DFT results

* sigma-5 (310)[001] symmetric tilt grain boundary in fcc Rh with Ni impurity, Rh substitutional site, 2.3 Å off the boundary plane, 1 solute/0.91 nm²: r2SCAN (remark: this method missed its lab check) segregation energy relative to a substitutional site in bulk Rh (negative = favorable segregation) -0.01 eV